Task: estimate the LAK on r²SCAN geometries result for an In atom (bonded to 5 O; 2.89 Å from the defect) at interstitial H (charge -1; as H on metal; nearest metals Ga at 1.6 Å, In at 2.9 Å, In at 3.1 Å, Zn at 3.2 Å and In at 3.3 Å) in amorphous In-Ga-Zn oxide (In:Ga:Zn = 10:1:1) (remark: such values missed their lab check, which had only other elements; a learned potential made the glass; the structure isn't a minimum in HSE06; usually not the lowest form at this charge).
Answer: C_Q (e²qQ/h) of ¹¹⁵In 287 MHz

Q: What does HSE06 on r²SCAN geometries give for an In atom (bonded to 5 O; 3.19 Å from the defect) at an O vacancy holding one H (charge -1; as H on metal; the missing O was bonded to 1 In, 1 Ga and 2 Zn; nearest metals Ga at 1.7 Å, Zn at 1.9 Å, Zn at 1.9 Å, In at 2.6 Å and Ga at 3.2 Å) in amorphous mixed oxide of indium, gallium and zinc in the atomic proportions 4:2:3 (remark: such values missed their lab check, which had only other elements; a learned potential made the glass; metals trap two of the electrons, and in HSE06 such forms are almost never as stable as charge +1)?
A: The C_Q (e²qQ/h) of ¹¹⁵In is 267 MHz.

Task: estimate the HSE06 on r²SCAN geometries result for an In atom (bonded to 5 O; 3.31 Å from the defect) at an O vacancy (charge 0; the missing O was bonded to 3 Ga; nearest metals Ga at 1.6 Å, Ga at 2.0 Å, Ga at 2.1 Å, In at 3.3 Å and Ga at 3.4 Å) in amorphous In-Ga oxide (In:Ga = 1:2) (remark: such values missed their lab check, which had only other elements; a learned potential made the glass; includes a lasting rearrangement of the glass).
Answer: C_Q (e²qQ/h) of ¹¹⁵In 350 MHz

Task: estimate the LAK on r²SCAN geometries result for an In atom (bonded to 5 O; 3.72 Å from the defect) at an O vacancy (charge +2; the missing O was bonded to 3 In; nearest metals In at 1.9 Å, In at 2.1 Å, In at 3.0 Å, In at 3.6 Å and In at 3.7 Å) in amorphous indium-zinc oxide (5:1 In:Zn) (remark: such values missed their lab check, which had only other elements; a learned potential made the glass; includes a lasting rearrangement of the glass).
Answer: C_Q (e²qQ/h) of ¹¹⁵In 142 MHz